* GaAl₃Cd₄Y₄ (space group Imm2): DFT-PBEsol (remark: doubtful: the cell and its end members may not have kept one structure) mixing energy relative to YCdAl and YCdGa in the P63/mmc structure 0.589 meV/atom